Computed values

According to WC, a substitutional Bi impurity at the Pt site (BiPt) in copper platinum fluoride (CuPtF<sub>6</sub>) [R-3] (1 out of 4) has a density of states within about 0.4 eV of the Fermi level of 0.385 states/eV per atom, a spin polarisation near the Fermi level of -48.40 %, a net spin moment of the cell of 4.994 μB and a largest spin moment on one atom of 0.735 μB.

According to PBEsol+DMFT, titanium tin telluride (Ti<sub>4</sub>SnTe<sub>8</sub>) [I-4m2] has a largest lasting moment of a d shell in the paramagnet of 0.535 μB and a largest instantaneous moment of a d shell of 1.661 μB.

At the r2SCAN level, a (110) film of Fe-Co-Al compound FeCoAl<sub>2</sub> (approximately 8 Å thick, with Pt on the outermost Co sites) shows a density of states within about 0.2 eV of the Fermi level of 0.485 states/eV per atom, a spin polarisation near the Fermi level of -30.75 % and a largest spin moment on one atom of 2.353 μB.

According to PBEsol, a (010)-oriented surface of hafnium niobium nickel silicide (HfNbNiSi<sub>2</sub>) [C2/m] (3.8 Å thin film) has a work function of 4.4 eV.

At the r2SCAN level, the (100) surface of GaS [Pnnm] (10.4 Å film) shows an electron affinity of 4.0 eV.

According to HISS, thallium indium fluoride (TlInF<sub>3</sub>) [C2/m] has a theoretical band gap of 3.6 eV.

At the HSE06 level, a (100)-oriented surface of yttrium cobalt germanide (YCoGe<sub>2</sub>) [Cmcm] (6.1 Å thin film) shows a theoretical band gap of 0.0 eV.

At the r2SCAN level, the Ag-In-Bi compound AgIn<sub>6</sub>Bi [P4/mmm] shows a density of states within about 0.4 eV of the Fermi level of 0.401 states/eV per atom.

According to PET-OMat-S (machine-learned potential), Ag substituting for Zn in CaZnIn [P31m] (1 in 9) has a substitution energy of -0.1 eV.

According to PBEsol, a neutral vacant O site (VO) (next to 1 Co) in strontium hafnium cobalt oxide (Sr<sub>4</sub>HfCoO<sub>8</sub>) [Cmmm] (28-atom simulation cell) has a density of states within about 0.4 eV of the Fermi level of 0.318 states/eV per atom, a spin polarisation near the Fermi level of -45.18 %, a net spin moment of the cell of 2 μB and a largest spin moment on one atom of 1.306 μB.

At the PBEsol+D3(BJ) level, K<sub>2</sub>SBr<sub>5</sub>Cl [I4mm] (remark: doubtful) shows a hole mass (harmonic mean over directions) of 0.805 m_e.

At the SOGGA level, Sb<sub>5</sub>As<sub>3</sub>Se<sub>12</sub> [Pm] (remark: doubtful: it includes the strain energy of another functional's geometry) shows a formation energy of -0.2 eV per atom.

According to HSE06, a neutral Cs-on-Ag antisite (CsAg) in cesium lutetium silver chloride (Cs<sub>2</sub>LuAgCl<sub>6</sub>) [Fm-3m] (40-atom supercell, referenced to the pure elements) (remark: doubtful: it includes the strain energy of another functional's geometry) has a formation energy of -1.5 eV.

At the SG4 level, a (010)-oriented surface of Pt-Cu compound Pt<sub>2</sub>Cu<sub>13</sub> [P-1] (10.7 Å thin film) (remark: doubtful: it includes the strain energy of another functional's geometry) shows a surface energy of 2.2 J/m².

As measured, GaP (F-43m) has a band gap of 2.3 eV (zinc-blende, indirect). At the PBEsol level, gallium phosphide (GaP) shows a theoretical widest gap near the Fermi level of 1.454 eV and a theoretical gap between filled and empty levels of 1.454 eV.

At the MACE-MPA-0 (machine-learned potential) level, a neutral N interstitial defect (N<sub>i</sub>) in tantalum phosphide (TaP) [I4<sub>1</sub>md] (phosphorus-rich, 36 atoms/cell) shows a formation energy of 1.2 eV.

At the r2SCAN level, the neutral Ga self-interstitial (Ga<sub>i</sub>) in barium gallium oxide (Ba<sub>4</sub>Ga<sub>2</sub>O) [P2<sub>1</sub>/m] (28-atom supercell, referenced to the pure elements) shows a formation energy of -1.1 eV.

According to optB88-vdW, scandium telluride (ScTe) [P4/nmm] has a density of states within about 0.4 eV of the Fermi level of 0.733 states/eV per atom.

According to r2SCAN, a neutral Ti-on-Nb antisite (TiNb) in titanium niobium gallium carbide (TiNbGaC) [P-6m2] (32-atom simulation cell) has a mean outward shift of the defect site's first shell of neighbours of -0.024 Å and a largest shift of a host atom of 0.048 Å.

According to HSE06, a substitutional Bi impurity at the Mn site (BiMn) in pyrochlore Sc<sub>2</sub>Mn<sub>2</sub>O<sub>7</sub> (1 out of 8) has a lattice constant a of 9.698 Å, a mean distance from the doped site to its 6 nearest neighbours of 2.161 Å and a change in volume per atom of 4.675 %.

At the r2SCAN level, a (110)-oriented surface of Ti-Ru-Pt compound Ti<sub>3</sub>Ru<sub>2</sub>Pt [P4/mmm] (4.4 Å thin film) (remark: doubtful) shows a density of states within about 0.2 eV of the Fermi level of 0.717 states/eV per atom.

At the r2SCAN level, ordered WReS<sub>0.5</sub>Se<sub>3.5</sub> [P1] shows a density of states within about 0.4 eV of the Fermi level of 0.370 states/eV per atom.

At the PBEsol level, Ir2ZnGa [P4/mmm] (remark: without LO-TO splitting) shows a highest zone-center phonon frequency of 253 cm⁻¹.

At the HSE06 level, a neutral vacant Ag site (VAg) in gold silver sulfide (AuAgS<sub>4</sub>) [P2/c] (24-atom supercell, referenced to the pure elements) (remark: doubtful: it includes the strain energy of another functional's geometry) shows a formation energy of 1.2 eV.

At the r2SCAN level, Hg5Zn3Te8 [P1] shows a lattice constant a of 4.515 Å, a lattice constant b of 10.13 Å and a lattice constant c of 11.97 Å.

At the PBEsol level, a (100)-oriented surface of sodium indium bromide (Na<sub>4</sub>InBr<sub>5</sub>) [I4/m] (19.2 Å thin film) shows a theoretical band gap of 2.3 eV.

At the PBEsol level, a neutral Cd vacancy in Sr2CdAs2 [Cmc21] (30-atom cell, from the pure elements) shows a formation energy of 2.3 eV.

At the HSE06 level, a substitutional In impurity at the Sn site (InSn) in Au-Ag-Sn compound AuAg<sub>2</sub>Sn [P4/mmm] (1 out of 8) (remark: doubtful: it includes the strain energy of another functional's geometry) shows a substitution energy of -0.3 eV.

According to PBEsol, a (001)-oriented surface of barium chromium oxide (BaCrO<sub>4</sub>) [Cmcm] (11.9 Å thin film) has an electron affinity of 4.5 eV.

At the r2SCAN+rVV10 level, the (001) surface of Pd2AsSe [P21/c] (8.5 Å film) (remark: doubtful: it includes the strain energy of another functional's geometry) shows a surface energy of 1.1 J/m².

At the PET-MAD-S 1.6+D3(BJ) (machine-learned potential) level, Al<sub>2</sub>Ga<sub>4</sub>AsP<sub>5</sub> [P1] shows a shear modulus (Hill average) of 47.68 GPa, a Young's modulus (Hill average) of 119.4 GPa, a highest zone-centre vibration of the computed cell of 437.7 cm⁻¹, an energy of mixing from Ga6AsP5 and Al6AsP5 in the R3 structure of 1.535 meV/atom, a Poisson's ratio (Hill average) of 0.252 and a Vickers hardness (empirical estimate) of 7.199 GPa.

At the LDA level, a sheet of InGa3Se4 [Cm] (2 layers) shows a mean electron effective mass of 0.13 electron masses.